Calculated properties

1. ZnPtAgHf (I-4m2): LDA density of states within about 0.2 eV of the Fermi level 0.523 states/eV per atom, mean Fermi velocity 5.091 10⁵ m/s
2. B4PAs2Sb (Pmm2): GFN1-xTB (tight binding) calculated smallest direct gap 1.119 eV
3. PbAgBr3 (Pm), -1.2% (001) biaxial strain: MACE-MPA-0 (machine-learned potential) (remark: doubtful) energy relative to the unstrained cell 0.980 meV/atom, mean in-plane stress, positive in tension -0.338 GPa
4. SnTiZrS6 (P3m1): r²SCAN+D3(BJ) formation energy -1.33 eV per atom
5. YRbK2I6 (R3): r²SCAN (remark: without LO-TO splitting) highest zone-center phonon frequency 156 cm⁻¹
6. AuSc2Mg (Fm-3m): r²SCAN calculated band gap 0.00 eV
7. Sc2SbAs (R-3m): r²SCAN formation energy -1.35 eV per atom
8. CuNb (P4/mmm): AM05 (remark: without LO-TO splitting) highest zone-center phonon frequency 240 cm⁻¹
9. AlSr2O3H (I4mm): HSE06 calculated smallest direct gap 5.953 eV
10. Fe2P-type Pd2Ge, (0001) biaxial strain, ε∥ = -3%, ε⊥ = 0: PBEsol lowest optical phonon at the zone centre (negative if imaginary) 78.96 cm⁻¹
11. VSc3O4Cl4 (Fmm2): HSE12 (remark: doubtful: it includes the strain energy of another functional's geometry) energy of mixing from ScOCl and VOCl in the Pmmn structure 8.129 meV/atom
12. NiAuCo (I4mm): r²SCAN density of states within about 0.2 eV of the Fermi level 0.778 states/eV per atom, mean Fermi velocity 3.250 10⁵ m/s, spin polarisation near the Fermi level -68.88 %, largest spin moment on one atom 2.064 μB